formula, case, method, minimum intra-cluster In-In bond length [Å], shortest adsorbate–H(surface) distance [Å], q_B(cluster) [e], "μ_spin(cluster), Hirshfeld [μ_B]", adhesion energy from a single-point free-cluster reference at the supported geometry (positive if bound) [eV]
6-atom In cluster on CH3-covered Si(111) with full coverage of one CH3 on each top-layer Si atom, most stable isomer not lying flat on the surface, r2SCAN+rVV10, 2.87, 3.25, 0.09, 2.0, 0.56